According to r2SCAN+rVV10, the etch step (*O)3SiF + Cl2(g) → (*O)2SiClF + *OCl (Cl2 breaking the Si-O back bond) on α-cristobalite SiO2(101) with 4.9 single silanols per nm² (1.63 nm² cell) (remark: charges from the smooth valence density) has a total Bader charge of the atoms that came from the gas (at the transition state) of -0.41 e and a total Bader charge of the atoms that came from the gas (with the products adsorbed) of -0.52 e.
According to PBEsol, Ruddlesden-Popper Ca4Zr3O10 ((001) film at -2% biaxial strain, space group P21/c, the ideal Ruddlesden-Popper cell's axes a ≤ b) (remark: the same calculation in PBEsol on the r2SCAN+rVV10 structure missed its lab check; the Ruddlesden-Popper cell can't hold tilts that may lower it) has an optical permittivity along a of 4.48, an optical permittivity along b of 4.48 and an optical permittivity along c of 4.40.